Simulation summary

With DFT-r2SCAN, we obtain for orthorhombic SrAg2GeS4 (I222) an average volume per atom of 22.6 A^3/atom.